## interstitial H in loosely packed, low-density amorphous InGaZnO<sub>4</sub> (4.75 g/cm³), 168-atom sample no. 4, Fermi level at the conduction band minimum, against ½H2
DD-PBE0 results
remark: a learned potential made the glass; the activation energy is too high, to judge by measurements
formation energy of the most stable site plus percolation barrier for migration, charge +1: 0.87 eV

## H interstitial in amorphous In-Ga-Zn-O (In:Ga:Zn = 2:1:1), 171-atom sample no. 3, Fermi level at the conduction band minimum, against ½H2
HSE06 (relaxed in HSE06) results
remark: a learned potential made the glass; the activation energy is too high, to judge by measurements
formation energy of the most stable site plus percolation barrier for migration, charge +1: 0.21 eV

## H interstitial in amorphous In-Mg-O (In:Mg = 5:1), 145-atom sample no. 2, Fermi level at the conduction band minimum, against ½H2
HSE06 (relaxed in HSE06) results
remark: a learned potential made the glass; the activation energy is too high, to judge by measurements on In-Ga-Zn oxides
formation energy of the most stable site plus percolation barrier for migration, charge +1: -0.01 eV